DFT results

Q: What does r²SCAN give for Cs2LiAl3F12 [R-3m]?
A: The theoretical least direct gap is 8.44 eV.

Task: estimate the r²SCAN, with independent particles result for Fe7PtN2 [P4/mmm].
Answer: film's extinction coefficient k at 193 nm 2.17 and film's refractive index n at 193 nm 1.48